Calculated properties

According to r2SCAN meta-GGA, GdSe₂Tl in R3̄m, no. 166 has an enthalpy of formation of -1.6 eV/atom.